Simulation summary

hybrid DFT (HSE06) gives the N_O–v_O complex in monoclinic hafnium oxide (P21/c) (on the O site with 3 Hf neighbours at a mean 2.08 Å and the O site with 3 Hf neighbours at a mean 2.08 Å, net spin 0 μB at charge +3 and 1 μB at charge +2, in a metastable form at charge +3) (remark: one charge is never the lowest (negative U)) a mass-weighted displacement ΔQ between the charge states (+3/+2) of 5.45 amu^½ Å and a largest displacement of an atom between the charge states (+3/+2) of 0.69 Å. hybrid DFT (HSE06) predicts that an O atom (bonded to 1 H at 0.96 Å and 2 Hf at 2.12 to 2.16 Å; bonded to the added H; 0.2 Å into the monoclinic HfO2 from the interface) at an O vacancy with added 2 H (charge +4; 0.1 Å into the amorphous SiO2 from the interface) in a stack of monoclinic HfO2(001)/amorphous SiO2 stack (remark: one small model of the interface; the passivant doesn't stay bonded at the defect) has an intrinsic-atomic-orbital (IAO) charge of O (ground state) of -0.78 e. HISS gives Ca on Al's site next to interstitial H in wurtzite AlN (P63mc) (net spin 1 μB at charge +1 and 0 μB at charge 0) (remark: such values missed their lab check) an emission width at 0 K (electron capture at charge +1) of 0.59 eV. PBE0-D3(BJ)/SMD//B3LYP-D4 predicts that hydrolytic cleavage of the silicon–oxygen bond of the SiO2 model compound Si(OH)2F-OSi(OH)3 by H2O in an aqueous medium (2 further explicit waters, in pure water, associative path) (remark: this method missed its lab check; in ωB97M-V/SMD it lies below a neighboring minimum, so is no barrier from that side) has a Gibbs energy of the second transition state relative to the separated reactants (H transfer, 25 °C) of 44.9 kJ/mol and a Gibbs energy of the third transition state relative to the separated reactants (H transfer, 25 °C) of 51.7 kJ/mol. hybrid DFT (HSE06) gives a Ca_Mg center in normal spinel magnesium aluminate (remark: this charge state isn't settled) a distance from the Ca atom to its nearest neighbour, O (charge 0) of 2.09 Å and a displacement of the Ca atom from the lattice site (charge 0) of 0.01 Å. HISS gives a Ru_i center in zinc-blende gallium arsenide (net spin 0 μB at charge +2 and 1 μB at charge +1) (remark: such values missed their lab check) a relaxation energy (charge +2, from the geometry of charge +1) of 0.22 eV, a Huang Rhys factor (charge +2, from the geometry of charge +1) of 15, an effective phonon energy (charge +2, along the +2/+1 configuration coordinate) of 14 meV, a relaxation energy (charge +1, from the geometry of charge +2) of 0.20 eV, a Huang Rhys factor (charge +1, from the geometry of charge +2) of 14 and an effective phonon energy (charge +1, along the +2/+1 configuration coordinate) of 14 meV. HSE06-D3(BJ)//r2SCAN+rVV10 predicts that the reaction OH* + H2S → SH* + H2O (surface group's replacement) on amorphous InGaZnO4 with 6.9 OH per nm² (1.16 nm² cell) (remark: not checked against measurements; a higher saddle may lie on the way; one patch of a glass that a learned potential made; other bonds change too; the saddle covers only a later part of the step; the saddle covers only part of the step) has a reverse barrier (largest rise from a minimum to a saddle) of 0.76 eV. r2SCAN with semicore states predicts that an O atom (bonded to 1 In, 2 Ga and 1 Zn at 1.88 to 2.26 Å) in amorphous 1:2:1 indium-gallium-zinc oxide (defect-free, quenched sample 7) (remark: such values missed their lab check; a learned potential made the glass) has a quadrupole coupling C_Q of ¹⁷O of 3.25 MHz. PBEsol on HSE06 geometries gives the N_O–N_O complex in ordered Hf0.5Zr0.5O2 (Pc) (polar orthorhombic phase, Hf and Zr in alternate (001) planes, charge +3, spin 1/2, on the O site with 2 Hf and 1 Zr at a mean 2.11 Å and the O site with 2 Hf and 2 Zr at a mean 2.19 Å, about C1 symmetry) a net spin on all the Hf atoms of 0.05 electrons, a net spin on all the N atoms of 0.70 electrons, a net spin on all the O atoms of 0.16 electrons and a net spin on all the Zr atoms of 0.08 electrons. r2SCAN+rVV10//rev-vdW-DF2 gives SiCl2I2/HfSi(210) (Si termination, lattice parameters b < c < a) (remark: the same calculation in rev-vdW-DF2 missed its lab check on binding energies; a pose with a barely broken bond is lower; some starts fell apart, so it may be short-lived) a harmonic free energy of adsorption at 10 Pa (200 °C) of -0.89 eV, a harmonic free energy of adsorption at 10 Pa (300 °C) of -0.62 eV and a harmonic free energy of adsorption at 10 Pa (400 °C) of -0.36 eV. r2SCAN+rVV10//rev-vdW-DF2 gives the reaction Ru(acac)2(CO)2* → Ru(CH3C(O)CHC(CH2)O)(acac)(CO)2* + H* on Ru(0001) precovered with 4.4 C2H5 per nm² (1.59 nm² cell, acac: acetylacetonate) (remark: the same calculation in rev-vdW-DF2 missed its lab check on clean surfaces' barriers; the layer rearranges into a higher form than its reference, and a lower one may exist; the search may have missed a lower arrangement of the layer; any barrier to entering the layer is left out; the top lies below the separated reactants or products) an energy of the transition state relative to the gas-phase reactant of -2.18 eV. r2SCAN with half a core hole gives an O atom (of a hydroxyl; neighbours In at 2.09 Å (which has 6 O), In at 2.19 Å (5 O); H at 0.976 Å; 0.98 Å from the defect) at interstitial H (charge +1; as a hydroxyl; nearest metals Zn at 2.5 Å, In at 2.6 Å, In at 2.6 Å, In at 3.3 Å and Zn at 3.4 Å) in amorphous In-Ga-Zn oxide (In:Ga:Zn = 4:1:1) (1 eV broadening, energy scale calibrated to ZnO's measured peak) (remark: such values missed their lab check; a learned potential made the glass) an onset of the O K-edge absorption (where the cross-section reaches 0.25 Mb) of 533.29 eV, a centroid of the O K-edge absorption (over 528 to 548 eV) of 539.93 eV, a peak energy of the O K-edge absorption (1st of 2 peaks) of 536.7 eV and a peak energy of the O K-edge absorption (2nd of 2 peaks) of 539.6 eV.